Calculated properties

Crystal  Symmetry  Theory  Highest Cr on-site moment magnitude within atom-centered spheres [μ_B]
CrNaCl₄  C2/c, monoclinic  HSE06  2.74